DFT results

Sr3Ga4Sn2 (C2/m, no. 12) by r²SCAN => ρλ along the worst axis 51.3 ×10⁻¹⁶ Ω m²